Calculated properties

PdDy₂BaO₅ (100) in P4/mbm, outermost layer Dy, subsurface 2 O, from the bulk band edges; DFT-HSE06 (remark: 4f levels left out); valence band maximum below the vacuum level: 3.78 eV
CuAu-ordered AlGaAs₂ (100), outermost layer GaAs, subsurface AlAs, from the bulk band edges; DFT-HSE06; valence band maximum below the vacuum level: 5.59 eV
ZnBa₃O₄ (101̄4) in R3̄c, outermost layer Ba, subsurface O, from the bulk band edges; DFT-r2SCAN; valence band maximum below the vacuum level: 2.51 eV
SrLaO₄ (110) in Cm, outermost layer Sr, subsurface O, from the bulk band edges; DFT-r2SCAN; valence band maximum below the vacuum level: 3.11 eV